Calculations on Pt5NiGeSi2 (Amm2) with PBEsol yield a Debye temperature from elastic wave velocities of 213.1 K.
Calculations on P substituting for O (1-fold site) in ZnSeO3 (Pnma) (8.33% P) with r2SCAN+D4 yield a total magnetization of the cell of 1 μ_B and a max. atomic spin moment ms of 0.418 μ_B.
With PBEsol, we obtain for a (110)-oriented In4PtSr surface (Cmcm, orthorhombic) (13.2 Å film) a surface energy γ of 0.88 J/m2.
With mBEEF, we obtain for Ga7InP6Sb2 (Pm, monoclinic) a calculated largest spacing between adjacent energy levels near the Fermi level of 0.752 eV and a calculated HOMO-LUMO gap of 0.752 eV.
Calculations on a (11-20)-oriented GaCu4Pt surface (P-3m1, trigonal) (6.2 Å film) with SG4 (remark: doubtful: it includes the strain energy of another functional's geometry) yield a surface energy γ of 1.57 J/m2.
With PBEsol, we obtain for substitutional platinum on the cobalt site (Pt_{Co}) in CoNb2Si2 (C2/m, monoclinic) (1 in 6) a substitution energy of 0.20 eV.
Calculations on Te substituting for S (site 7 of 7) in Mg3Pb5S7Se (Cm) (1 in 21) with HSE03 yield a calculated largest spacing between adjacent energy levels near the Fermi level of 0.275 eV and a calculated HOMO-LUMO gap of 0.275 eV.
Calculations on Ir8Si3Ge (Pm) with MACE-MPA-0 (machine-learned potential) yield a formation enthalpy of -0.37 eV/atom.
Calculations on Zn2TiHf7Ge2C4 (Cm, monoclinic) (close pair) with PET-MAD-S 1.6 (machine-learned potential) yield a pair interaction energy E_int (negative values indicate attraction) of -0.077 eV.
Calculations on a neutral lanthanum vacancy (V_{La}) in CuLaCaSSe2 (Cmcm, orthorhombic) (36-atom cell, from the pure elements) with BEEF-vdW (remark: doubtful: it includes the strain energy of another functional's geometry) yield a formation energy E_f of 6.93 eV.
With PBEsol, we obtain for a (11-20)-oriented Zn2Hg2SeTe3 surface (P3m1, trigonal) (4.4 Å film) an E_vac − E_CBM of 3.52 eV.
Calculations on substitutional phosphorus on the sulfur site (P_{S}) (site 2 of 2) in In2ZnS2Se2 (P1, triclinic) (1 in 10) with DD-RSH-CAM yield a calculated largest spacing between adjacent energy levels near the Fermi level of 1.833 eV, a calculated HOMO-LUMO gap of 1.833 eV, a total magnetization of the cell of 1 μ_B and a max. atomic spin moment ms of 0.473 μ_B.